Calculated properties

formula  space group  case  theory  remark  result
urea phase IV (CH4N2O)  -  -  optB88-vdW  -  calculated minimum direct band gap 5.371 eV
TaPt3Se8  C2/m  -  r2SCAN+D3(BJ)  -  cell volume per atom 22.2 Å³ per atom
MnCrIr2  P2/m  -  LDA  doubtful: it includes the strain energy of another functional's geometry  E_f -0.24 eV/atom
HgAt2  I-42d  -  LDA  -  cell volume per atom 41.0 Å³ per atom
Li2SiTe3  Imm2  -  HSE06  -  calculated bandgap 0.85 eV
BaSrLaBiO6  Cm  -  r²SCAN  -  median photon energy of the optical transitions 7.828 eV
C6H9N3S2  P2_1  -1.2% (001) biaxial strain  r2SCAN+D3(BJ)-ATM  -  cell volume per atom 11.5 Å³ per atom
In3Ga2P2Sb3  C2  -  PBEsol  -  E_f -0.14 eV/atom